r2SCAN run on W3PbRb2O12 (space group No. 166) finished: average Bader volume of Rb = 30.0 Å^3, average Bader volume of Pb = 13.5 Å^3, average Bader volume of W = 8.6 Å^3, average Bader volume of O = 15.3 Å^3